We ran HSE06 on Li2InScSSe3 [P1] and found that its average volume per atom is 25.5 A^3/atom.
We ran MACE-MPA-0 (machine-learned potential) on Y2Ir6Al [C2/m] and found that its compression modulus is 165 GPa.